Calculated properties

| compound | case | functional | remark | core-level C 1s binding-energy shift (relative to C bonded to 3 H and Si in gaseous SiMe3(OMe)) [eV] |
|---|---|---|---|---|
| α-cristobalite SiO2(101) surface with 4.9 single silanol groups per nm² | C atom (in a molecule with no bond to the surface; bonded to 3 H and Si; one of 3 alike) of intact adsorbed SiMe3(OMe), 0.61 nm⁻² coverage | HSE06 ΔSCF on r2SCAN+rVV10 geometries | not checked against measurements | -0.06 |